Computed values

* trirutile magnesium ditantalate, W replacing Ta (WTa): r2SCAN with HSE06 band edges unpaired electrons (charge -3) 2